Within PBEsol on rescaled r²SCAN geometries (VASP), C substituting for P at the (111) coherent twin boundary in cubic GaP [F4̄3m] (a rotation twin, charge -1, relative to its site in the bulk on the polar fault's lower-energy side) (remark: not checked against measurements; uncertain by about 0.005 eV from the potential step across the fault) is found to have an E_site at d = 1.2 Å from the fault center (cation-face side, hexagonal layer) of 0.034 eV, a site energy at 2.0 Å from the fault center toward the anion face (cubic stacking) of 0.020 eV and a site energy at 5.1 Å from the fault center toward the anion face (cubic stacking) of 0.002 eV.